Computed values

Calculations on BN (F-43m, no. 216) with DFT-LDA yield a ΔE relative to P63/mmc of -66.19 meV atom⁻¹.